Simulation summary

PBE gives orthorhombic CaZrRh2In10 in Pmmm a longest Rh–X distance (X = first-shell neighbor) of 2.788 Å.
PBE gives RhPtO4 in Pmmm (+2.4% biaxial strain in the (001) plane) a longest Rh–X distance (X = first-shell neighbor) of 2.052 Å and an out-of-plane strain normal to (001) of -1.282 %.
PBE predicts that orthorhombic Ru2Rh3CoAl6 in Pmmm (under uniaxial strain of -3% in the [001] direction) has a longest Rh–X distance (X = first-shell neighbor) of 3.028 Å and a mean transverse normal strain of 0.840 %.